Simulation summary

compound & space group & system & theory & result \\
\hline
CaO₆Cl₂ & C2/c & - & DD-r²SCANH & calculated direct gap Eg,dir 9.026 eV \\
Ge₂N₂O & Cmc2₁ & +1% uniaxial strain along [010] & LDA & calculated direct gap Eg,dir 3.410 eV \\
Sr₃MoO₆ & C2/m & -2.25% uniaxial strain along [010], other dimensions held & evGW0@r²SCAN & calculated direct gap Eg,dir 4.510 eV \\
Rb₂TaNbO₆ & Imm2 & +1.12% shear strain between [010] and [100] & HSE06 & calculated direct gap Eg,dir 3.857 eV; strain energy 0.552 meV per atom; shear stress 1.193 GPa \\